Computed values

* cyclo[CCH(O)CHCHCH](ads) → CCHCHCHCHO(ads) on Rh(211): RPBE//rev-vdW-DF2 energy barrier for the surface reaction from the adsorbed initial state 0.65 eV
* the reaction Mo(N(CH3)2)2* → Mo(CH3NCH2)(N(CH3)2)* + H* on Mo(321): RPBE//rev-vdW-DF2 energy barrier for the surface reaction from the adsorbed initial state 0.60 eV
* SiH₂N(C(CH₃)(NCH(CH₃)₂))(CH(CH₃)₂)* → iPr-amd* + SiH₂* on Cu(111), iPr-amd: N,N'-diisopropylacetamidinate: RPBE//rev-vdW-DF2 energy barrier for the surface reaction from the adsorbed initial state 1.13 eV
* H atom transfer from adsorbed CH₃NH to the Al-terminated Al₃Ti(110) surface, leaving CH₃N*: rev-vdW-DF2 (remark: this method missed its lab check) energy barrier for the surface reaction from the adsorbed initial state 0.84 eV
* the reaction CHNH2* → NH2* + CH* on Ir(111) precovered with 9.7 F per nm², 1.03 nm² cell: rev-vdW-DF2 (remark: this method missed its lab check on clean surfaces' barriers) energy barrier for the surface reaction from the adsorbed initial state 1.43 eV, reverse barrier height, Eb,rev, from products at infinite separation on the surface 1.06 eV, coverage-induced shift of the transition-state energy from its clean-surface value, both relative to the gas phase -0.75 eV
* reaction CoCp(CO)2* → Co(cyclo[CCHCHCHCH])(CO)2* + H* on Al/Co-terminated CoAl(110): optB88-vdW//rev-vdW-DF2 (remark: the same calculation in rev-vdW-DF2 missed its lab check; the program warned about an electronic state; it probably has a faster way to split) energy barrier for the surface reaction from the adsorbed initial state 0.45 eV
* surface reaction acac(ads) → CH₃C(O)CHC(CH₂)O(ads) + H(ads) on Ru(101̄5), acac: acetylacetonate: RPBE//rev-vdW-DF2 energy barrier for the surface reaction from the adsorbed initial state 0.85 eV
* reaction Mo(N(CH3)2)3(NH3)* → Mo(N(CH3)2)2(NH3)* + N(CH3)2* on Mo/N-terminated β-Mo2N(001): rev-vdW-DF2 (remark: this method missed its lab check) energy barrier for the surface reaction from the adsorbed initial state 0.17 eV
* reaction SiF₂N(CH₃)₂* → N(CH₃)₂* + SiF₂* on Si-terminated MnP-type RhSi(011) (axes b < a < c): rev-vdW-DF2 (remark: this method missed its lab check) energy barrier for the surface reaction from the adsorbed initial state 0.51 eV
* CH₂N(ads) → HCN(ads) + H(ads) on TiN(100) with mixed N/Ti termination: rev-vdW-DF2 (remark: this method missed its lab check; the top lies below the separated reactants or products) energy barrier for the surface reaction from the adsorbed initial state 0.90 eV
* cyclo[CH(SiCl)CHCHCHCH]* decomposition to (Cp)* and SiCl* over Si-terminated TiSi(210) (indexed with b < c < a): RPBE//rev-vdW-DF2 (remark: the saddle has no imaginary mode on a rigid slab) energy barrier for the surface reaction from the adsorbed initial state 0.63 eV
* reaction Ta((CH3)3CN)(N(CH3)2)* → Ta(N(CH3)2)* + (CH3)3CN* on Si-terminated TaSi2(10-12): rev-vdW-DF2 (remark: this method missed its lab check) energy barrier for the surface reaction from the adsorbed initial state 1.56 eV
* reaction Pt(CH3)3(Cp)* → Pt(CH3)3* + (Cp)* on Si-terminated PtSi(011) (axes b < a < c): optB88-vdW//rev-vdW-DF2 (remark: the same calculation in rev-vdW-DF2 missed its lab check; the path may rise further; only an estimate, as no saddle converged) energy barrier for the surface reaction from the adsorbed initial state 0.68 eV, saddle-point energy with respect to the gaseous reactant -0.23 eV
* SiCl₃I_ads → SiCl₃_ads + I_ads on silicon-terminated tetragonal WSi₂(112): rev-vdW-DF2 (remark: this method missed its lab check) energy barrier for the surface reaction from the adsorbed initial state 0.32 eV, saddle-point energy with respect to the gaseous reactant -0.20 eV
* reaction Al(C2H5)(Cp)* → Al(Cp)* + C2H5* on Al-terminated RuAl(100): RPBE//rev-vdW-DF2 energy barrier for the surface reaction from the adsorbed initial state 0.30 eV
* the reaction NH* → H* + N* on Si-terminated C54-TiSi2(111): RPBE//rev-vdW-DF2 energy barrier for the surface reaction from the adsorbed initial state 1.27 eV